Computed values

Compound	Case	Functional	Remark	¹⁴N Fermi contact hyperfine constant [MHz]	Nitrogen-14 anisotropic hyperfine parameter (A∥ − a)/2 [MHz]
AlN (aluminum nitride)	Mg(Al)-C(N) complex, charge +1, spin 1/2, about C1 symmetry, nucleus: N with 4 Al at 1.85 to 1.90 Å, 3.09 Å from the atom with the most spin	r²SCAN on HSE06 geometries	this charge is never the stable one; in a test radical the isotropic part was over 25% off the all-electron value	8.31	2.40